monoclinic hafnium(IV) oxide, ruthenium substituting for hafnium, charge +1, spin 3/2, about C1 symmetry, nucleus: O with 1 Ru at 1.92 Å and 2 Hf at 2.21 to 2.23 Å, 1.92 Å from the atom with the most spin by r2SCAN on HSE06 geometries => quadrupole coupling eQVzz/h of ¹⁷O -4.91 MHz, net spin on the atom (in its Voronoi cell) 0.210 electrons
alpha-quartz silicon(IV) oxide, defect pair of tin substituting for silicon and the oxygen self-interstitial, charge +1, spin 1/2, about C1 symmetry, nucleus: O with 1 O at 1.32 Å and 1 Si at 1.74 Å, 1.32 Å from the atom with the most spin by r2SCAN on HSE06 geometries => quadrupole coupling eQVzz/h of ¹⁷O -13.2 MHz, net spin on the atom (in its Voronoi cell) 0.397 electrons